First-principles data

| Crystal | Case | Theory | Remark | Result |
|---|---|---|---|---|
| SiO2 on Si0.75Ge0.25(110) strained to the silicon lattice | Si dangling bond (backed by three Si, a centre of the Pb family) near the interface, 0.7 Å into the Si0.75Ge0.25 from interface 2, total charge 0, reaction: Si-H + H′2 → Si-H′ + HH′ | r2SCAN meta-GGA | one path at one site in one model; the same calculation in HSE06 missed its lab check | forward barrier 2.40 eV; reverse barrier 2.40 eV; reaction energy (final less initial state) 0.00 eV |
| a Si dangling bond (backed by two Si and one O) near the interface of HfSiO4 on Si(001) | 0.7 Å into the Si from interface 1, the upper (001) face of Si against HfSiO4, total charge 0, reaction: Si• + H2O → Si-OH + H | RPBE | one path at one site in one model; the start was held apart, and is no minimum; the released atom ends up bonded, not free; more than one step, with one saddle converged; the path dips below its start; not checked against measurements | forward barrier 0.34 eV |
| ordinary Si-Si bond in the interfacial region of SiO2 on relaxed Si0.5Ge0.5(001) | 0.7 Å into the Si0.5Ge0.5 from interface 2, total charge 0, reaction: Si-Si + HF → Si-F + H-Si | r2SCAN meta-GGA | one path at one site in one model; not checked against measurements | forward barrier 1.50 eV; reverse barrier 1.72 eV; reaction energy (final less initial state) -0.22 eV |